{"compound": "AlN (wurtzite), Be content 12.5% and Hf content 12.5% of cation sites", "system": "zero pressure, one Al36Be6Hf6N48 SQS", "method": "DFT-r2SCAN", "remark": "linear only in small fields", "ε_⊥(0) relative to c at fixed strain": 9.41, "c-axis static dielectric constant, strain-clamped": 15.82}
{"compound": "molybdenum monophosphide", "space_group": "P-6m2", "system": "freestanding 0.95-nm-diameter nanowire oriented along the [2-1-10] direction, 16 atoms per unit cell, composition Mo8P8, T = 300 K, transport along the wire axis", "method": "DFT-r2SCAN", "remark": "not checked against measurements; magnetic here, unlike the bulk, perhaps spuriously", "ballistic conductance at E − E_F = -0.2 eV [G₀]": 5.80, "ballistic conductance at E − E_F = -0.1 eV [G₀]": 5.18, "ballistic conductance at E − E_F = +0.1 eV [G₀]": 4.47, "ballistic conductance at E − E_F = +0.2 eV [G₀]": 5.24}
{"compound": "cyclo[CH2CH2CHCHCH]* on Si-terminated NbSi2(10-12)", "method": "rev-vdW-DF2", "remark": "this method missed its lab check", "ΔE_f [CH4(g)/H2(g) reference] [eV]": 4.06}
{"compound": "amorphous SiO2 with 4.1 OH per nm²", "system": "RuO4 adsorbed on a full inhibitor layer of pivalic acid (bound by tBuCOOH + OH* → C5H9O2* + H2O; 2.8 per nm²), 1.45 nm² cell", "method": "transition-state theory on rev-vdW-DF2//r2SCAN+rVV10", "remark": "not checked against measurements; one patch of a glass that a learned potential made; the slab has a lower form; with estimated vibrations", "Arrhenius E_a for molecular desorption at 250 °C [eV]": 0.34, "log10 of the rate coefficient for molecular desorption in s⁻¹ at 150 °C": 11.3, "log10 of the rate coefficient for molecular desorption in s⁻¹ at 250 °C": 12.1, "log10 of the rate coefficient for molecular desorption in s⁻¹ at 350 °C": 12.6}
{"compound": "solid Nb(NtBu)(NMe2)3", "system": "molecular crystal, R-3, Z = 2 (primitive cell), ordered model of the disordered structure", "method": "rev-vdW-DF2", "mean distance between bonded niobium and nitrogen atoms [Å]": 1.957, "shortest non-bonded C...H distance between molecules [Å]": 2.98, "shortest H···H contact between neighboring molecules [Å]": 2.41, "shortest non-bonded N...H distance between molecules [Å]": 2.89}
{"compound": "gas-phase reaction Mo(NtBu)2(StBu)2 + NH3 → Mo(NtBu)2(NH2)(StBu) + tBuSH", "method": "ωB97M-V//PBE0-D3(BJ)", "remark": "not checked against measurements", "ΔH(298 K) of reaction [kJ mol⁻¹]": 46.0, "Gibbs energy change on reaction at 298 K and 1 bar [kJ mol⁻¹]": 31, "Gibbs energy change on reaction at 500 K and 1 bar [kJ mol⁻¹]": 18, "Gibbs energy change on reaction at 700 K and 1 bar [kJ mol⁻¹]": 3}
{"compound": "a free-standing (001) film of 6 cation layers cut from monoclinic (P21/c) HfO2", "system": "with 1 × (O replaced by 2 F) on each face per 26 Å² cell", "method": "r2SCAN+rVV10", "remark": "not checked against measurements; the k-mesh can miss a band edge", "electron affinity (EA) based on the bulk conduction band edge, averaged over the top and bottom surfaces [eV]": 3.13}
{"compound": "gaseous TiF⁺", "system": "triplet, cation of: titanium monofluoride", "method": "ωB97X-D3(BJ)", "Hirshfeld atomic charge of Ti [e]": 1.22, "Hirshfeld atomic charge of F [e]": -0.22, "Hirshfeld spin population on the Ti atom": 1.98, "Hirshfeld spin population on the F atom": 0.02}
{"compound": "silicon (100)-(2×1) with a single fluorine on each dimer atom", "system": "etch step (*Si)2SiF2 → the surface without it + SiF2(g) (SiF2 leaving; once the site has reacted with 1 F2), periodic surface cell, 1.18 nm² in area", "method": "HSE06-D3(BJ)//r2SCAN+rVV10", "remark": "not checked against measurements", "ΔE_rxn before desorption of the products [eV]": 2.78}
{"compound": "gas-phase reaction CHCCHCHCHO → CHCHCCH + HCO", "method": "optB88-vdW//PBE0-D3(BJ)", "remark": "not checked against measurements", "enthalpy change for the reaction at 298 K [kJ mol⁻¹]": 405.2}
{"compound": "wurtzite GaN doped with 33.3% Dy on the cation sites", "system": "zero pressure, one Ga32Dy16N48 SQS", "method": "DFT (LDA)", "remark": "the same calculation in r2SCAN+rVV10 missed its lab check", "high-frequency dielectric constant perpendicular to the c axis": 6.56, "extraordinary component of the high-frequency dielectric tensor, E ∥ c": 6.62}
{"compound": "the aqueous half-reaction [Mn(OH)2(H2O)4]⁺ + H⁺ + e⁻ ⇌ [Mn(OH)(H2O)5]⁺", "method": "ωB97M-V/SMD//B3LYP-D4 with no outer waters", "remark": "this method missed its lab check; the method's mean absolute error on like measurements is 0.49 V", "standard reduction potential on the SHE scale [V]": 1.18}